At the r2SCAN level, Ag3Au2In (R32) shows a vF (rms) of 11.25 10⁵ m/s, an unscreened plasma frequency along a of 7.41 eV, a plasma frequency ωp along b of 7.41 eV and a plasma frequency along the c axis of 7.77 eV.
According to r2SCAN, θ-Ni2Si (P63/mmc) has a vF (rms) of 4.65 10⁵ m/s, an unscreened plasma frequency along a of 5.87 eV, a plasma frequency ωp along b of 5.87 eV and a plasma frequency along the c axis of 4.58 eV.